Calculated properties

Formula	Case	Method	Remark	Result
the aqueous equilibrium [MoO2(OH)2(H2O)] + C2H5NO2 ⇌ [MoO2(C2H4NO2)(OH)(H2O)] + H2O	ligand, in any protonation state: acetohydroxamate	ωB97M-V/SMD//B3LYP-D4 with 12 explicit outer waters	not checked against measurements, and ωB97M-V/SMD's mean absolute error on binding constants is 1.8 log units	log10(Keq) at T = 25 °C 8.7; standard Gibbs free energy of reaction at 25 °C -49.4 kJ mol⁻¹
ligand-exchange equilibrium [Sb(HO2)2(OH)4]⁻ + H2O2 ⇌ [Sb(HO2)3(OH)3]⁻ + H2O in water	ligand, in any protonation state: peroxide	PBE0-D3(BJ)/SMD//B3LYP-D4 with no outer waters	not checked against measurements, and ωB97M-V/SMD's mean absolute error on binding constants is 8.1 log units	log10(Keq) at T = 25 °C -1.9
the aqueous equilibrium [Hf(OH)4(H2O)2] + C2F3O2⁻ + H⁺ ⇌ [Hf(C2F3O2)(OH)3(H2O)3]	ligand, in any protonation state: trifluoroacetate	r2SCAN-D4/SMD//B3LYP-D4 with 12 explicit outer waters	not checked against measurements, and ωB97M-V/SMD's mean absolute error on binding constants is 1.8 log units	log10(Keq) at T = 25 °C 5.8
the aqueous equilibrium [SiF(OH)4]⁻ + HF ⇌ [SiF2(OH)3]⁻ + H2O	-	PBE0-D3(BJ)/SMD//B3LYP-D4 with 12 explicit outer waters	not checked against measurements, and ωB97M-V/SMD's mean absolute error on binding constants is 1.8 log units	log10(Keq) at T = 25 °C 5.6
1:1 reaction of aqueous [MoO4]²⁻ with dissolved C4H6O6 yielding [MoO2(C4H3O6)(OH)(H2O)]²⁻	ligand, in any protonation state: L-tartrate	ωB97M-V/C-PCM//B3LYP-D4 with no outer waters	not checked against measurements, and ωB97M-V/SMD's mean absolute error on binding constants is 8.1 log units	log10(Keq) at T = 25 °C 15.3
the aqueous equilibrium [Si(OH)4] + HF ⇌ [SiF(OH)3] + H2O	-	LC-ωPBE-D3(BJ)/SMD//B3LYP-D4 with no outer waters	not checked against measurements, and ωB97M-V/SMD's mean absolute error on binding constants is 8.1 log units	log10(Keq) at T = 25 °C 6.3
complexation reaction [Ti(OH)4(H2O)2] + C7H6O2 ⇌ [Ti(C7H5O2)(OH)3(H2O)2] + H2O in aqueous medium	ligand, in any protonation state: benzoate	r2SCAN-D4/SMD//B3LYP-D4 with 12 explicit outer waters	not checked against measurements, and ωB97M-V/SMD's mean absolute error on binding constants is 1.8 log units	log10(Keq) at T = 25 °C 6.9
complexation reaction [RuF3(OH)(H2O)2] + HF ⇌ [RuF4(H2O)2] + H2O in aqueous medium	-	ωB97M-V/SMD//B3LYP-D4 with 12 explicit outer waters	not checked against measurements, and ωB97M-V/SMD's mean absolute error on binding constants is 1.8 log units	log10(Keq) at T = 25 °C -0.8; standard Gibbs free energy of reaction at 25 °C 4.8 kJ mol⁻¹
1:1 reaction of aqueous [MoO4]²⁻ with dissolved C2H2O4 yielding [MoO3(C2O4)(H2O)]²⁻	ligand, in any protonation state: oxalate	ωB97M-V/SMD//B3LYP-D4 with 12 explicit outer waters	not checked against measurements, and ωB97M-V/SMD's mean absolute error on binding constants is 1.8 log units	log10(Keq) at T = 25 °C 9.1; standard Gibbs free energy of reaction at 25 °C -51.8 kJ mol⁻¹
conversion of [Zr(OH)2(H2O)6]²⁺ to [Zr(C2H6O7P2)(H2O)6]²⁺ in water with uptake of one C2H8O7P2 and loss of 2 H2O	ligand, in any protonation state: 1-hydroxyethane-1,1-diphosphonate	LC-ωPBE-D3(BJ)/SMD//B3LYP-D4 with no outer waters	not checked against measurements, and ωB97M-V/SMD's mean absolute error on binding constants is 8.1 log units	log10(Keq) at T = 25 °C 18.5
the aqueous equilibrium [WO2(OH)2(H2O)2] + HF ⇌ [WO2F(OH)(H2O)2] + H2O	-	PBE0-D3(BJ)/SMD//B3LYP-D4 with 12 explicit outer waters	not checked against measurements, and ωB97M-V/SMD's mean absolute error on binding constants is 1.8 log units	log10(Keq) at T = 25 °C 2.3
the aqueous equilibrium [Zr(C2O4)(OH)2(H2O)3] + C2H2O4 ⇌ [Zr(C2O4)2(H2O)4] + H2O	ligand, in any protonation state: oxalate	ωB97M-V/SMD//B3LYP-D4 with 12 explicit outer waters	not checked against measurements, and ωB97M-V/SMD's mean absolute error on binding constants is 1.8 log units	log10(Keq) at T = 25 °C 10.1; standard Gibbs free energy of reaction at 25 °C -57.4 kJ mol⁻¹
aqueous equilibrium [Ta(O2)(OH)4(H2O)]⁻ + H2O2 ⇌ [Ta(O2)2(OH)2(H2O)]⁻ + 2 H2O	ligand, in any protonation state: peroxide	PBE0-D3(BJ)/SMD//B3LYP-D4 with no outer waters	not checked against measurements, and ωB97M-V/SMD's mean absolute error on binding constants is 8.1 log units	log10(Keq) at T = 25 °C 6.7
aqueous-phase complexation reaction TaO(OH)3(H2O)2 + C6H8O7 ⇌ Ta(C6H6O7)(OH)3(H2O) + 2 H2O	ligand, in any protonation state: citrate	ωB97M-V/SMD//B3LYP-D4 with 12 explicit outer waters	not checked against measurements, and ωB97M-V/SMD's mean absolute error on binding constants is 1.8 log units	log10(Keq) at T = 25 °C 5.6; standard Gibbs free energy of reaction at 25 °C -31.8 kJ mol⁻¹
complexation reaction [Hf(OH)4(H2O)2] + C3H6O3 ⇌ [Hf(C3H4O3)(OH)2(H2O)3] + H2O in aqueous medium	ligand, in any protonation state: L-lactate	ωB97M-V/C-PCM//B3LYP-D4 with no outer waters	not checked against measurements, and ωB97M-V/SMD's mean absolute error on binding constants is 8.1 log units	log10(Keq) at T = 25 °C 5.0
complexation reaction [As(OH)3] + C2H5NO2 ⇌ [As(C2H4NO2)(OH)2] + H2O in aqueous medium	ligand, in any protonation state: glycinate	r2SCAN-D4/SMD//B3LYP-D4 with 12 explicit outer waters	not checked against measurements, and ωB97M-V/SMD's mean absolute error on binding constants is 1.8 log units; a structure keeps a stray imaginary mode	log10(Keq) at T = 25 °C -5.9
reaction [Hf(OH)4(H2O)2] + HSO3⁻ + H⁺ ⇌ [Hf(SO3)(OH)2(H2O)3] + H2O in aqueous solution	ligand, in any protonation state: sulfite	r2SCAN-D4/SMD//B3LYP-D4 with 12 explicit outer waters	not checked against measurements, and ωB97M-V/SMD's mean absolute error on binding constants is 1.8 log units	log10(Keq) at T = 25 °C 7.0
[Ti(H3SiO4)(OH)(H2O)4]^2+ + H4SiO4 <=> [Ti(H3SiO4)2(H2O)4]^2+ + H2O (aqueous)	ligand, in any protonation state: silicate	r2SCAN-D4/SMD//B3LYP-D4 with no outer waters	not checked against measurements, and ωB97M-V/SMD's mean absolute error on binding constants is 8.1 log units	log10(Keq) at T = 25 °C 0.0
complexation reaction [Ge(C2H3O2)(OH)3(H2O)] + C2H4O2 ⇌ [Ge(C2H3O2)(C2H4O2)(OH)3] + H2O in aqueous medium	ligand, in any protonation state: acetate	ωB97M-V/C-PCM//B3LYP-D4 with no outer waters	not checked against measurements, and ωB97M-V/SMD's mean absolute error on binding constants is 8.1 log units	log10(Keq) at T = 25 °C 1.0
exchange equilibrium [SnF2(OH)4]^2- + HF <=> [SnF3(OH)3]^2- + H2O in aqueous medium	-	ωB97M-V/C-PCM//B3LYP-D4 with no outer waters	not checked against measurements, and ωB97M-V/SMD's mean absolute error on binding constants is 8.1 log units	log10(Keq) at T = 25 °C 11.1
the aqueous equilibrium [B(OH)4]⁻ + C2H2O4 ⇌ [B(C2O4)(OH)2]⁻ + 2 H2O	ligand, in any protonation state: oxalate	PBE0-D3(BJ)/SMD//B3LYP-D4 with 12 explicit outer waters	not checked against measurements, and ωB97M-V/SMD's mean absolute error on binding constants is 1.8 log units	log10(Keq) at T = 25 °C 8.0
exchange equilibrium [MoO4]^2- + H2O2 <=> [MoO3(O2)]^2- + H2O in aqueous medium	ligand, in any protonation state: peroxide	PBE0-D3(BJ)/SMD//B3LYP-D4 with 12 explicit outer waters	not checked against measurements, and ωB97M-V/SMD's mean absolute error on binding constants is 1.8 log units	log10(Keq) at T = 25 °C -0.3
ligand-exchange equilibrium [Sb(HO2)(OH)5]⁻ + H2O2 ⇌ [Sb(HO2)2(OH)4]⁻ + H2O in water	ligand, in any protonation state: peroxide	r2SCAN-D4/SMD//B3LYP-D4 with 12 explicit outer waters	not checked against measurements, and ωB97M-V/SMD's mean absolute error on binding constants is 1.8 log units	log10(Keq) at T = 25 °C 1.0
[Sb(OH)3](aq) + H4SiO4 ⇌ [Sb(H3SiO4)(OH)2(H2O)](aq)	ligand, in any protonation state: silicate	r2SCAN-D4/SMD//B3LYP-D4 with 12 explicit outer waters	not checked against measurements, and ωB97M-V/SMD's mean absolute error on binding constants is 1.8 log units	log10(Keq) at T = 25 °C -2.4
complexation equilibrium [Ti(OH)4(H2O)2] + H⁺ + Cl⁻ ⇌ [TiCl(OH)3(H2O)2] + H2O in aqueous medium	-	ωB97M-V/C-PCM//B3LYP-D4 with no outer waters and a literature proton hydration energy	not checked against measurements, and ωB97M-V/SMD's mean absolute error on binding constants is 8.1 log units	log10(Keq) at T = 25 °C 5.0
aqueous-phase complexation reaction Ti(OH)4(H2O)2 + C2H4O2 ⇌ Ti(C2H3O2)(OH)3(H2O) + 2 H2O	ligand, in any protonation state: acetate	PBE0-D3(BJ)/SMD//B3LYP-D4 with 12 explicit outer waters	not checked against measurements, and ωB97M-V/SMD's mean absolute error on binding constants is 1.8 log units	log10(Keq) at T = 25 °C 6.3
aqueous equilibrium [WO4]²⁻ + Cl⁻ + H2O + H⁺ ⇌ [WO2Cl(OH)3]²⁻	-	r2SCAN-D4/SMD//B3LYP-D4 with no outer waters and a literature proton hydration energy	not checked against measurements, and ωB97M-V/SMD's mean absolute error on binding constants is 8.1 log units	log10(Keq) at T = 25 °C 5.7
[SnCl2(OH)4]²⁻ + H⁺ + Cl⁻ ⇌ [SnCl3(OH)3]²⁻ + H2O in water	-	ωB97M-V/SMD//B3LYP-D4 with 12 explicit outer waters	not checked against measurements, and ωB97M-V/SMD's mean absolute error on binding constants is 1.8 log units	log10(Keq) at T = 25 °C 3.8; standard Gibbs free energy of reaction at 25 °C -21.7 kJ mol⁻¹
complexation equilibrium [Sb(OH)3] + H⁺ + Cl⁻ ⇌ [SbCl(OH)2] + H2O in aqueous medium	-	ωB97M-V/C-PCM//B3LYP-D4 with no outer waters and a literature proton hydration energy	not checked against measurements, and ωB97M-V/SMD's mean absolute error on binding constants is 8.1 log units	log10(Keq) at T = 25 °C 1.9
complexation reaction [Sn(HO2)(OH)3(H2O)2] + H2O2 ⇌ [Sn(HO2)2(OH)2(H2O)2] + H2O in aqueous medium	ligand, in any protonation state: peroxide	LC-ωPBE-D3(BJ)/SMD//B3LYP-D4 with no outer waters	not checked against measurements, and ωB97M-V/SMD's mean absolute error on binding constants is 8.1 log units	log10(Keq) at T = 25 °C -2.2
the aqueous equilibrium [Zr(OH)4(H2O)2] + H2NSO3⁻ + H⁺ ⇌ [Zr(H2NSO3)(OH)3(H2O)3]	ligand, in any protonation state: sulfamate	DLPNO-CCSD(T)/CBS//B3LYP-D4 plus ωB97M-V/SMD solvation with no outer waters and a literature proton hydration energy	not checked against measurements, and ωB97M-V/SMD's mean absolute error on binding constants is 8.1 log units	log10(Keq) at T = 25 °C 2.6
the aqueous equilibrium [GeF(OH)4]⁻ + HF ⇌ [GeF2(OH)3]⁻ + H2O	-	ωB97M-V/C-PCM//B3LYP-D4 with no outer waters	not checked against measurements, and ωB97M-V/SMD's mean absolute error on binding constants is 8.1 log units	log10(Keq) at T = 25 °C 10.3